DFT (r2SCAN) run on PdPtGe (P31m), Al substituting for Ge (next to 6 Pd and 3 Pt), 1 in 9 finished: DOS near E_F (about ±0.4 eV) = 0.255 states/eV per atom
DFT (r2SCAN) run on monoclinic AuSn₂ (C2/c, #15), (001) surface, 10.7 Å slab finished: theoretical electronic band gap = 0.0 eV [lab value: bulk AuSn2 (Pbca): band gap = 0 eV (a metal, no gap)]
BEEF-vdW run on trigonal WMo₅N₃ (P3m1, #156), neutral Mo antisite on the W site (Mo_W), 36-atom host supercell, chemical potentials taken from the elemental phases (remark: doubtful: it includes the strain energy of another functional's geometry) finished: energy of formation = -0.3 eV
DFT-PBEsol run on tetragonal Y₃Co₂Zn (P4/mmm, #123), (110) surface, 9.4 Å slab finished: mean NN distance = 2.703 angstrom, slab thickness between the outermost nuclei = 7.269 angstrom, smallest interatomic separation = 2.552 angstrom
hybrid DFT (HSE06) run on NiV2O6 (Amm2), (010) surface, 8.0 Å film finished: mean NN distance = 1.715 angstrom, slab thickness between the outermost nuclei = 7.756 angstrom, smallest interatomic separation = 1.542 angstrom
DFT-PBEsol run on rhombohedral Ag₂CoSn₃Se₈ (R3̄m, #166), neutral Se antisite on the Ag site (Se_Ag), cell size N_atoms = 28 finished: average displacement of first-nearest-neighbor atoms away from the defect site = -0.030 angstrom, maximum atomic displacement in the host lattice = 0.155 angstrom
MEAM (force field) run on trigonal Fe₇Co₂ (P3̄m1, #164) finished: elastic stiffness coefficient c44 = 69.72 GPa, ν_H = 0.316, longitudinal sound speed in the polycrystalline material = 6.116 km/s, polycrystalline transverse sound velocity = 3.174 km/s, Debye characteristic temperature from elastic data = 466.7 K
PBEsol+D3(BJ) run on orthorhombic ordered Rb₀.₅Li₀.₅Br (Immm, #71), (100) surface, 10.7 Å slab finished: conduction band minimum below the vacuum level = 2.0 eV
DFT-PBEsol run on cubic Hf₄Ir₄Co₄Zn₃In (P4̄3m, #215) finished: mass per unit volume = 14.40 g/cm3, mean NN distance = 2.647 angstrom, a-axis length = 6.162 angstrom, average distance between In and its 8 nearest neighbours = 2.710 angstrom, average distance between Zn and its 8 nearest neighbours = 2.655 angstrom
DFT (r2SCAN) run on orthorhombic LaS₂ (Pnma, #62), (100) surface, 8.0 Å slab finished: surface formation energy = 0.6 J/m^2
DFT-PBEsol run on cubic NaBaIrH₆ (F4̄3m, #216), Mn replacing Ir (Mn_Ir), 1 in every 4 substituted finished: net magnetic moment of the simulation cell (spin only) = 2 μB, maximum site-projected spin moment = 2.053 μB
DFT (r2SCAN) run on orthorhombic Pb₃TeO₄I₂ (Amm2, #38), (010) surface, 11.4 Å slab finished: surface formation energy = 0.4 J/m^2
SOGGA11 run on monoclinic Ca₂YCu₄Ge₄ (C2/m, #12) finished: DOS near E_F (about ±0.4 eV) = 0.408 states/eV per atom
r2SCAN+SOC run on hexagonal ScGaAl (P6̄m2, #187), Ge replacing Ga (Ge_Ga), 1 in every 12 substituted finished: DOS near E_F (about ±0.4 eV) = 0.339 states/eV per atom
HISS run on orthorhombic CuBiS₂ (Fdd2, #43), (100) surface, 3.8 Å slab finished: theoretical electronic band gap = 2.6 eV [lab value: bulk CuBiS2 (Pnma): band gap = 1.65 eV (approximate value)]
DFT (r2SCAN) run on Ta2GaC MAX phase (P63/mmc), Si substituting for C, 1 in 8 finished: a-axis length = 3.159 angstrom, unit-cell parameter c = 13.52 angstrom, average of the 6 shortest interatomic distances from the doping site = 2.346 angstrom, ΔV_atom/V_atom = 3.099 %
vdW-DF-cx run on triclinic TiAuZnGa (P1̄, #2) finished: theoretical electronic band gap = 0.0 eV
hybrid DFT (HSE06) run on monoclinic ordered Cs₃PSe₂.₅S₀.₅ (Cm, #8) finished: theoretical electronic band gap = 2.9 eV
r2SCAN+rVV10 run on rhombohedral Ni₃Cu₃S₈ (R3̄m, #166), neutral Ni vacancy (V_Ni), 28-atom host supercell, chemical potentials taken from the elemental phases finished: energy of formation = 3.2 eV
DFT-PBEsol run on cubic ZrCrNi₄ (F4̄3m, #216), neutral Ni antisite on the Zr site (Ni_Zr), cell size N_atoms = 24 (remark: not the ground state) finished: average displacement of first-nearest-neighbor atoms away from the defect site = -0.064 angstrom, maximum atomic displacement in the host lattice = 0.204 angstrom
r2SCAN+D3(BJ) run on rhombohedral ZrSHCl (R3m, #160), neutral native Cl interstitial (Clᵢ), cell size N_atoms = 28 (remark: doubtful: the moment doesn't fit the electron count, so bands are partly filled on this k-mesh) finished: net magnetic moment of the simulation cell (spin only) = 0.512 μB, maximum site-projected spin moment = 0.102 μB
DFT (r2SCAN) run on monoclinic ordered Ga₀.₅Al₁.₅NP (Cm, #8), (010) surface, 5.2 Å slab finished: theoretical min. direct gap = 1.879 eV
DFT (r2SCAN) run on cubic Ni₂SiO₄ (Fd3̄m, #227), Ir replacing Si (Ir_Si), 1 in every 4 substituted finished: net magnetic moment of the simulation cell (spin only) = 15 μB, maximum site-projected spin moment = 1.647 μB
HSE12s run on tetragonal Sc₅Co₄Cu (P4/mmm, #123), (101) surface, 12.0 Å slab (remark: doubtful: it includes the strain energy of another functional's geometry) finished: surface formation energy = 2.1 J/m^2
DFT-PBEsol run on cubic Mn₆FeGaN₂ (Fm3̄m, #225) finished: DOS near E_F (about ±0.4 eV) = 0.940 states/eV per atom, spin polarization ratio near the Fermi energy = -6.46 %, maximum site-projected spin moment = 2.586 μB
PET-OMat-S (machine-learned potential) run on rhombohedral Sr₃Ni₃Ga₄ (R3m, #160) finished: elastic stiffness coefficient c44 = 27.22 GPa, ν_H = 0.310, longitudinal sound speed in the polycrystalline material = 4.034 km/s, polycrystalline transverse sound velocity = 2.117 km/s, Debye characteristic temperature from elastic data = 252.1 K
DFT (r2SCAN) run on trigonal CsVMo₂O₈ (P3̄m1, #164), (101̄0) surface, 14.7 Å slab finished: mean NN distance = 1.851 angstrom, slab thickness between the outermost nuclei = 12.87 angstrom, smallest interatomic separation = 1.591 angstrom
hybrid DFT (HSE06) run on monoclinic In₃Ga₃PSb₅ (Cm, #8), B replacing Ga (B_Ga) (site 1 of 3), doped with 16.7% boron finished: theoretical largest spacing between adjacent energy levels near the Fermi level = 0.548 eV, theoretical HOMO-LUMO gap = 0.548 eV
AM05 run on rhombohedral Rb₃LaCl₆ (R3̄, #148), neutral La antisite on the Rb site (La_Rb) (site 2 of 2), 30-atom host supercell, chemical potentials taken from the elemental phases (remark: doubtful: it includes the strain energy of another functional's geometry) finished: energy of formation = 1.8 eV
PET-OMat-S (machine-learned potential) run on tetragonal CdInGaSiAs₄ (I4̄, #82) finished: bulk modulus K = 55 GPa
DFT (r2SCAN) run on rhombohedral Cd₂Zn₅S₇ (R3m, #160) finished: a-axis length = 3.891 angstrom, unit-cell parameter c = 67.68 angstrom
r2SCAN+D3(BJ) run on CuAl2-type AgIn₂, Ru replacing In (Ru_In), doped with 6.25% ruthenium finished: DOS near E_F (about ±0.4 eV) = 0.404 states/eV per atom